Computed values

1. wurtzite-type ZnS with calcium substituted on 16.7% of the cation sites, 0 GPa, one Zn₄₀Ca₈S₄₈ quasirandom supercell, lowest of the unconstrained ferroelectric switching paths found, 48 formula units: DFT (PBEsol) (remark: not checked against measurements) energy barrier to polarisation reversal, ΔE_b 57.7 meV per formula unit